## α-cristobalite SiO<sub>2</sub>(101) surface with 4.9 single silanol groups/nm², reaction O-AlCl2* + H2 → O-AlHCl* + HCl (co-reactant's ligand exchange; following O-H* + AlCl3 → O-AlCl2* + HCl; the grafted Al is bonded to one O and one OH of the surface), cell area 1.63 nm²
transition-state theory on rev-vdW-DF2//r²SCAN+rVV10 results
remark: r2SCAN+rVV10 missed its lab check on barriers
log10 of the number of barrier crossings per second per free site from the gas at 1 Torr and 100 °C: -20.0
log10 of the number of barrier crossings per second per free site from the gas at 1 Torr and 200 °C: -15.0
log10 of the number of barrier crossings per second per free site from the gas at 1 Torr and 300 °C: -11.8
log10 of the number of barrier crossings per second per free site from the gas at 1 Torr and 400 °C: -9.6

## dissociation of adsorbed CH<sub>2</sub>CCHC(CH<sub>2</sub>)O into adsorbed CH<sub>2</sub>C(O)CHCCH and H on the Al/Ru-terminated RuAl(110) surface
RPBE//rev-vdW-DF2 results
remark: not checked against measurements
reaction energy with each species adsorbed separately: -0.30 eV

## the gas-phase dissociation Co(vtms)(CO)2(NO)⁻ → Co(CO)2(NO)⁻ + SiMe3(vinyl), vtms: vinyltrimethylsilane
ωB97M-V//ωB97X-D3(BJ) results
remark: not checked against measurements; spin-contaminated
reaction energy for dissociation at 0 K: 0.56 eV

## substitutional Mo on the Ta site 3.7 Å below the N-terminated ε-TaN(10-11) surface
rev-vdW-DF2 results
Mo height above the topmost atoms of the clean surface: -3.71 Å
off-site displacement of Mo: 0.01 Å
d<sub>min</sub>(Mo–N): 2.13 Å
d<sub>min</sub>(Mo–Ta): 2.92 Å
q<sub>Bader</sub>(Mo): 1.36 e
Δr<sub>max</sub> (host atoms): 0.03 Å